DFT results

Q: What does PBEsol give for the band of the bend of OH bonded to Si (the highest in wavenumber of 3 such; one mode per cell) at the reacting site after the step O-H* + Si(nPr)(OMe)3 → O-Si(nPr)(OMe)2* + MeOH on α-cristobalite SiO2(101) slab bearing 4.9 single silanols (≡Si-OH) per square nanometer of surface (1.6 nm² cell) (remark: not checked against measurements; the product may have lower forms; rough, from few k-points)?
A: The sum of the two in-plane components of the infrared intensity per cell is 35 km/mol.

Q: What does r2SCAN+rVV10 give for the band of the antisymmetric C-H stretch of CH3 bonded to Si (2 modes per cell) at the reacting site after the step SiH3CH3(g) → SiH2CH3* + H* (at neighbouring atoms of two dimers in one row (bare Ge and bare Ge)) on clean Si(001)-2×1 (2.4 nm² cell) (remark: not checked against measurements; this method's intensities are noisy on Si and Ge, and weak ones by twofold or more; the product may have lower forms)?
A: The IR band intensity per simulation cell (electric field along the surface normal) is 0.5 km/mol.